## KTl2IrBr8 (space group P2/m)
r²SCAN+rVV10 results
band centre from the Fermi level (filled shells, Ir 5d): -3.08 eV
electrons per atom (filled shells, Br 4p): 5.3
band centre from the Fermi level (filled shells, Br 4p): -2.76 eV

## Rb3Ce3MgSe8 (space group R-3m)
r²SCAN+rVV10 results
band centre from the Fermi level (filled shells, Se 4p): -2.02 eV

## UPdSb2 (space group P4/nmm)
r²SCAN results
band centre from the Fermi level (filled shells, Sb 5s): -9.48 eV
electrons per atom (filled shells, Sb 5p): 3.3
band centre from the Fermi level (filled shells, Sb 5p): -3.04 eV

## La6GeSb2S3 (space group C2/m)
r²SCAN+rVV10 results
band centre from the Fermi level (filled shells, S 3p): -4.30 eV

## MnUTe3 (space group Cmcm)
r²SCAN+rVV10 results
band centre from the Fermi level (filled shells, Te 5s): -11.13 eV
electrons per atom (filled shells, Te 5p): 4.5
band centre from the Fermi level (filled shells, Te 5p): -2.77 eV

## Ba3Al2Sb4 (space group C2/m)
r²SCAN+rVV10 results
band centre from the Fermi level (filled shells, Sb 5p): -2.24 eV

## MgGaSb (space group Pnma)
r²SCAN results
band centre from the Fermi level (filled shells, Sb 5p): -3.29 eV

## LaSbSe (space group Imm2)
r²SCAN+rVV10 results
band centre from the Fermi level (filled shells, Sb 5p): -2.65 eV
electrons per atom (filled shells, Se 4p): 4.6
band centre from the Fermi level (filled shells, Se 4p): -2.76 eV

## La3MnBi5 (space group P6_3/mcm)
r²SCAN+rVV10 results
band centre from the Fermi level (filled shells, Bi 6s): -10.70 eV
electrons per atom (filled shells, Bi 6p): 3.5
band centre from the Fermi level (filled shells, Bi 6p): -2.25 eV

## K3Ga2Sb2 (space group Immm)
r²SCAN+rVV10 results
band centre from the Fermi level (filled shells, Sb 5s): -9.25 eV
electrons per atom (filled shells, Sb 5p): 4.0
band centre from the Fermi level (filled shells, Sb 5p): -2.23 eV

## CdSnBi2 (space group I-42d)
r²SCAN+rVV10 results
band centre from the Fermi level (filled shells, Bi 6s): -11.12 eV
electrons per atom (filled shells, Bi 6p): 3.7
band centre from the Fermi level (filled shells, Bi 6p): -2.42 eV

## CsNiPaSe3 (space group P2_1/m)
r²SCAN+rVV10 results
band centre from the Fermi level (filled shells, Pa 5f): -1.94 eV
electrons per atom (filled shells, Se 4p): 4.5
band centre from the Fermi level (filled shells, Se 4p): -3.70 eV